Computed values

methylated amorphous SiO2 (a model of SiOCH), with 2.8 Si-CH3 and 1.4 OH per nm², carrying the product of O-H* + Ru(EtCp)(dmpd) → O-Ru(EtCp)* + Hdmpd, reaction Ru(EtCp)* + H2 → RuH* + EtCpH, 1.45 nm² cell, gas at 10 Pa by transition-state theory on HSE06-D3(BJ)//r2SCAN+rVV10 (remark: not checked against measurements; from a constrained structure, not a true saddle; one patch of a glass that a learned potential made; the precursor's own reaction is doubtful; the slab may have a lower form; with estimated vibrations) -> log10 of the first-order rate constant for reaction of the adsorbed species, in s⁻¹, at 250 °C 5.2